Calculated properties

We ran r²SCAN on Rb3Mg2CdF9 (space group P-3m1) and found that its volume is 14 Å³ per atom.